DFT results

Formula; Symmetry; Case; Method; Remark; Result; experiment
LiVF4; I41/a; (110) surface, 3.4 Å film; SevenNet-0 (machine-learned potential); -; surface energy σ 0.0 J m-2; -
CuPt-ordered In2PAs; -; -; PBE; doubtful: the gap is so narrow that the bands may be crossed or inverted; calculated E_g^dir 0.069 eV; -
stishovite (SiO2); -; (110) surface plane, 14.8 Å film; PBEsol; -; conduction band minimum below the vacuum level 4.1 eV; SiO2 (phase not stated): electron affinity 0.9 eV
CuAl5; P-3m1; neutral Al vacancy (site 2 of 5), 48-atom cell, Al-rich; PBEsol; doubtful; energy of formation 0.9 eV; -
YScIn2N4(11-20); #166; 6.7 Å film; MACE-MPA-0 (machine-learned potential); -; surface energy σ 1.5 J m-2; -
VTaC2; -; (11-20) slab, about 9 Å thick ({110} on the underlying cubic axes), with Mo for the outermost V; PBE; -; "average nearest-neighbor distance 2.110 Å; z_max − z_min of the atomic positions 7.854 Å; nearest-neighbor distance between a substituted site and the rest of the film 2.017 Å"; -
Hf2GeSiO8; I-4; Nb substituting for Hf (site 2 of 2), 1 in 4; HSE06@PBE; -; "calculated largest gap near E_F 3.028 eV; calculated occupied-unoccupied gap 2.675 eV; total spin moment per cell 1 Bohr magnetons; max. atomic spin moment m_s 0.747 Bohr magnetons"; -
IrPtGeSi(100); #31; 7.2 Å film; r2SCAN; -; density of electronic states g(E) within roughly 0.2 eV on either side of the Fermi level 0.472 states/eV per atom; -